LuCu7O12 (Im-3, No. 204); r2SCAN meta-GGA; crystal density 7.19 g/cm^3; decomposition energy (negative if stable) 40 meV atom⁻¹; atomization energy per atom 4.30 eV per atom
InAsSe3 (R-3m, No. 166); r²SCAN+rVV10; crystal density 5.84 g/cm^3; decomposition energy (negative if stable) 37 meV atom⁻¹; atomization energy per atom 3.13 eV per atom; total DOS at the Fermi energy 0.06 per eV per atom
RaBiO3 (I4/m, No. 87); r2SCAN meta-GGA; crystal density 9.38 g/cm^3; decomposition energy (negative if stable) -29 meV atom⁻¹; atomization energy per atom 4.39 eV per atom
Zn3WO6 (P1); r2SCAN meta-GGA; crystal density 6.78 g/cm^3; decomposition energy (negative if stable) 55 meV atom⁻¹; atomization energy per atom 4.83 eV per atom
SrGa2GeN4 (Cmc21, No. 36); r2SCAN meta-GGA; crystal density 5.68 g/cm^3; decomposition energy (negative if stable) 136 meV atom⁻¹; atomization energy per atom 4.37 eV per atom
Al2NbVTe6 (P-1, No. 2); r²SCAN+rVV10; maximum local magnetic moment 2.14 μ_B; magnetization 0.00 T; magnitude of the spin polarisation P at the Fermi energy 0.00 %; energy of the lowest non-ferromagnetic order relative to the ferromagnetic state -60 meV per magnetic atom
YInW2N6 (Pbcn, No. 60); r2SCAN meta-GGA; enthalpy of formation -0.72 eV per atom
CuV3O8 (P-1, No. 2); r2SCAN meta-GGA; B_0 58 GPa
Li2Cr2B4O9(OH)3 (P1, No. 1); r²SCAN+U; volume 7.3 A^3/atom
ThSiO4(1 0 0) surface (I41/amd, No. 141); r2SCAN meta-GGA; surface formation energy 0.91 J/m²
ordered W0.5Mo0.5CrC2 (R-3m, No. 166), spin-paired calculation; r2SCAN meta-GGA; B_0 350 GPa
PdNbO4 (P2/c, No. 13); r2SCAN meta-GGA; crystal density 6.38 g/cm^3; decomposition energy (negative if stable) 94 meV atom⁻¹; atomization energy per atom 5.45 eV per atom